formula; symmetry; system; method; remark; result
AgInS2; Pna21; (110) surface, 10.6 Å film; r²SCAN+rVV10; -; CBM depth below vacuum 4.92 eV
Zr2SnPtS8; C2/m; -; DFT (PBE); doubtful; orientationally averaged effective hole mass (harmonic average) 0.726 m_e
Ta2TiC3; P-3m1; (10-10)-oriented surface, 10.8 Å thin film; DFT (PBEsol); -; density of states N(E) averaged over approximately E_F ± 0.2 eV 0.306 states/eV per atom
In2PBr; Pmn2_1; (100)-oriented surface, 8.3 Å thin film; r2SCAN meta-GGA; doubtful: it includes the strain energy of another functional's geometry; surface energy 0.11 J/m^2
Ga2AlSb3; P3m1; -; PET-MAD-S 1.6 (machine-learned potential); -; ΔH_f -0.24 eV per atom
ordered Zr0.5Ti0.5Se2; P2/m; freestanding sheet, 2 ML; PBE+D3(BJ); -; cleavage energy 0.54 J/m^2
Fe2CoNi; P4/mmm; (110)-oriented surface, 8.1 Å thin film; DFT (PBE); -; "density of states N(E) averaged over approximately E_F ± 0.2 eV 0.800 states/eV per atom; spin polarisation near the Fermi level -57.75 %; highest spin magnetic moment among all atomic sites 2.859 μB"
MgAg; R-3m; (10-10)-oriented surface, 3.4 Å thin film; DFT-LDA; -; surface energy 0.98 J/m^2